Compound & Space group & System & Functional & Remark & Impurity–vacancy binding energy (positive if attractive) [eV] \\
\hline
Ni₂Al₃ & P3̄m1, #164 & vanadium diffusion via vacancies, Ni-site substitutional–vacancy pair, vacancy also on the Ni site & optB86b-vdW on r2SCAN geometries & not checked against measurements & 0.76 \\